Computed values

- CaMnCl₆ (space group C2): r2SCAN+rVV10 mean spacing of neighbouring layers 5.654 Å